{"compound": "α-cristobalite SiO₂(101) with a surface OCH₃ density of 4.9 nm⁻²", "system": "MoCl5 adsorbed, 1.63 nm² cell, gas at 10 Pa", "method": "transition-state theory on HSE06-D3(BJ)//r2SCAN+rVV10", "remark": "not checked against measurements", "log10 of the equilibrium fractional coverage by the intact molecule at 250 °C, ignoring reactions": -6.7}
{"compound": "clean TiN(100) surface", "system": "MoCl5 adsorbed on a full inhibitor layer of benzoic acid (bound by PhCOOH → C7H5O2* + ½ H2; 5.6 per nm²), 1.78 nm² cell", "method": "transition-state theory on optB88-vdW//r2SCAN+rVV10", "remark": "not checked against measurements; each molecule is taken to wait as the bound ion; the adsorbed precursor is ionized, so this holds only at about one per cell; with estimated vibrations", "Ea(molecular desorption, 400 °C) in the Arrhenius rate law [eV]": 1.76, "log10 of the molecular desorption rate constant in s⁻¹ at 250 °C": -0.2, "log10 of the molecular desorption rate constant in s⁻¹ at 400 °C": 3.7, "log10 of the molecular desorption rate constant in s⁻¹ at 550 °C": 6.0}
{"compound": "amorphous HfO₂ surface with an OH density of 6.7 nm⁻²", "system": "HfCl4 adsorbed on a full inhibitor layer of isopropanol (bound by iPrOH + OH* → C3H7O* + H2O; 5.0 per nm²), 1.19 nm² cell", "method": "r2SCAN+rVV10", "remark": "one patch of a glass that a learned potential made", "nearest-neighbour distance from the molecule's Cl to inhibitor H [Å]": 2.89}
{"compound": "clean (111) surface of copper", "system": "reaction [C6H5N]H* + Cu(hfac)2 → [C6H5N]Cu(hfac)* + Hhfac (Cu(hfac)2 = bis(hexafluoroacetylacetonato)copper) at a full inhibitor layer of aniline (bound by aniline → C6H6N* + ½ H2; 5.4 per nm²), 1.48 nm² cell, gas at 10 Pa", "method": "transition-state theory on rev-vdW-DF2//r2SCAN+rVV10", "remark": "not checked against measurements; a lower path may exist; from a constrained structure, not a true saddle; with estimated vibrations", "log10 of the reaction probability at 250 °C": -54.9}